CaPbOPo [P4/nmm] | HSE03 (remark: doubtful: it includes the strain energy of another functional's geometry) | alloy formation enthalpy from the P4/nmm parent compounds Pb2OPo and Ca2OPo 109.9 meV per atom